DFT results

At the sX-LDA level, BaSrZnSeO6 [F-43m, cubic] (remark: doubtful: the cell and its end members may not have kept one structure) shows an energy of mixing from Ba2ZnSeO6 and Sr2ZnSeO6 in the Fm-3m structure of 10.91 meV/atom.